Crystal, Theory, Shortest I–Nb bond length between adsorbate and surface [Å], d(F–Si) in the adsorbate [Å], "r_max(Si–I), adsorbate-internal bonds [Å]"
SiF₂I₂ adsorbed on the Si-terminated NbSi₂(101̄2) surface, rev-vdW-DF2, 3.05, 1.59, 2.51